{"compound": "Nb3 Se1", "space_group": "Pm-3n", "method": "r2SCAN meta-GGA", "enthalpy of formation [eV per atom]": -0.23}